Calculated properties

Task: estimate the r2SCAN+rVV10 result for the (010) facet of Th₃B₂N₃ (Cmmm).
Answer: surface formation energy 1.4 J m-2

Q: What does HSE06+D3 give for P₂O₃F₄ (Cmcm)?
A: The formation energy per atom is -2.4 eV/atom.

Q: What does DFT (r2SCAN) give for YAgTe₂ (P4̄2₁m)?
A: The shear modulus G is 22 GPa and the E-modulus is 57 GPa.

Task: estimate the DFT (r2SCAN) result for SrAl₄O₇ (C2/c).
Answer: shear modulus G 53 GPa and E-modulus 137 GPa